Computed values

crystal	symmetry	theory	bulk modulus [GPa]
Sc2Zr3N4	C2/m	r2SCAN meta-GGA	194
ordered LaTe0.75S0.25	R-3m	DFT-LDA	71
Ca4MnS5	I-4	r2SCAN+rVV10	46
CGa2Mn6	Fm-3m	r2SCAN meta-GGA	104
BeMgP4Sn2	I-4	r2SCAN meta-GGA	70
Ca2MnO5Ti	Ima2	r2SCAN+U	130
Cd3Si5Sr4	P6_3/mmc	r2SCAN meta-GGA	51
AuIn3O6	C2/m	r2SCAN+rVV10	100